Calculated properties

Task: estimate the PET-OMAD-S (machine-learned potential) result for cubic nickel disilicide [Fm-3m, no. 225] (uniaxial [111] strain of +2%).
Answer: min. optical phonon freq. at Γ (imag. as negative) 295.8 cm^-1

Task: estimate the SevenNet-l3i5 (machine-learned potential) result for monoclinic Al4As3P [Cm, no. 8] (at the lattice parameters of Ga4PAs3).
Answer: min. optical phonon freq. at Γ (imag. as negative) 82.00 cm^-1

Task: estimate the CHGNet 0.3.0 (machine-learned potential) result for tetragonal O5SnW [I4mm, no. 107].
Answer: min. optical phonon freq. at Γ (imag. as negative) -90.40 cm^-1

Q: What does MACE-MPA-0+D3(BJ) (machine-learned potential) give for tetragonal AsB2Sb [P-4m2, no. 115] (+2% biaxial strain parallel to (001), zero out-of-plane strain)?
A: The min. optical phonon freq. at Γ (imag. as negative) is 126.3 cm^-1.

Task: estimate the DFT (PBE) result for CdZnGeO4 [Pmma].
Answer: min. optical phonon freq. at Γ (imag. as negative) 37.25 cm^-1

Q: What does PET-OMAD-S (machine-learned potential) give for rhombohedral Al2AsSb [R3m, no. 160]?
A: The min. optical phonon freq. at Γ (imag. as negative) is 58.74 cm^-1.

Q: What does vdW-DF-cx give for ZrS2 [Fm-3m]?
A: The min. optical phonon freq. at Γ (imag. as negative) is 152.0 cm^-1.

Task: estimate the SevenNet-0 (machine-learned potential) result for tetragonal Al2CuRu [P4/mmm, no. 123].
Answer: min. optical phonon freq. at Γ (imag. as negative) 103.0 cm^-1

Q: What does DFT (PBE) give for trigonal magnesium tin nitride [P3m1, no. 156] (-1% equibiaxial strain in (0001))?
A: The min. optical phonon freq. at Γ (imag. as negative) is 123.8 cm^-1.

Task: estimate the r2SCAN meta-GGA result for rhombohedral AlBiGaO6Sc [R3, no. 146].
Answer: min. optical phonon freq. at Γ (imag. as negative) 129.8 cm^-1

Q: What does DFT (PBE) give for rhombohedral CdTe2Zn [R3m, no. 160] (at the lattice parameters of HgZnTe2)?
A: The min. optical phonon freq. at Γ (imag. as negative) is 35.02 cm^-1.

Q: What does DFT-LDA give for a two-dimensional (2D) nanosheet of thallium bromide (+0.8% equibiaxial in-plane strain)?
A: The min. optical phonon freq. at Γ (imag. as negative) is 22.68 cm^-1.

Task: estimate the rigid-ion Morse (force field) result for rhombohedral alumina [R3m, no. 160] (-2% equibiaxial strain in (0001)).
Answer: min. optical phonon freq. at Γ (imag. as negative) 146.9 cm^-1

Q: What does PET-OMat-S+D3(BJ) (machine-learned potential) give for trigonal Ga4Se3Te [P3m1, no. 156]?
A: The min. optical phonon freq. at Γ (imag. as negative) is 20.32 cm^-1.

Task: estimate the DFT (PBEsol) result for tetragonal tantalum arsenide [I41md, no. 109] (+1% biaxial strain parallel to (001), zero out-of-plane strain).
Answer: min. optical phonon freq. at Γ (imag. as negative) 115.6 cm^-1

Q: What does DFT (PBE) give for tetragonal AlFeNi2 [P4/mmm, no. 123]?
A: The min. optical phonon freq. at Γ (imag. as negative) is 158.8 cm^-1.

Q: What does PET-OMAD-S (machine-learned potential) give for a two-dimensional (2D) nanosheet of SeSnTe (at the lattice parameters of MoSeTe)?
A: The min. optical phonon freq. at Γ (imag. as negative) is 37.41 cm^-1.

Task: estimate the MACE-MPA-0 (machine-learned potential) result for monoclinic NiPtSi2Ta2 [P21/m, no. 11].
Answer: min. optical phonon freq. at Γ (imag. as negative) 89.84 cm^-1

Task: estimate the PET-MAD-S 1.6 (machine-learned potential) result for tetragonal AgRu2Ti [P4/mmm, no. 123].
Answer: min. optical phonon freq. at Γ (imag. as negative) 114.3 cm^-1

Task: estimate the DFT (PBEsol) result for orthorhombic GeO4Si [Cmmm, no. 65] (uniaxial [100] strain of -2%).
Answer: min. optical phonon freq. at Γ (imag. as negative) 174.7 cm^-1 and direction-averaged optical dielectric constant 3.870

Task: estimate the PET-MAD-S 1.6 (machine-learned potential) result for hexagonal As3InY2 [P-6m2, no. 187].
Answer: min. optical phonon freq. at Γ (imag. as negative) 46.44 cm^-1

Task: estimate the CHGNet 0.3.0 (machine-learned potential) result for a two-dimensional (2D) nanosheet of Mo2SSe3 (+2.25% equibiaxial in-plane strain).
Answer: min. optical phonon freq. at Γ (imag. as negative) 93.87 cm^-1

Q: What does DFT (PBE) give for rhombohedral lithium bismuthate [R-3c, no. 167] (at the lattice parameters of LiNbO3)?
A: The min. optical phonon freq. at Γ (imag. as negative) is -249.8 cm^-1.

Task: estimate the DFT-LDA result for a two-dimensional (2D) nanosheet of Bi2SnTe4.
Answer: min. optical phonon freq. at Γ (imag. as negative) 28.93 cm^-1